First-principles data

When the reaction of the HF2⁻ anion with WO2(OH)–OWO2OH (model compound for WO3) that cleaves the W–O linkage in water (3 additional explicit water molecules, 1 M etchant, alternative to the lowest pathway found, incoming group binds to the metal first) is calculated with r2SCAN-D4/SMD//B3LYP-D4 (remark: this method missed its lab check; the metal has fewer neighbors than in many solids, so may react far more easily than its film; the metal may hold too few waters; ωB97M-V's barriers on metals are below measured ones; forms with a further bridge, which can be much lower, were left out), the free energy of activation ΔG_act (25 °C, max. rise from reactants or any prior minimum) is 56.6 kJ/mol.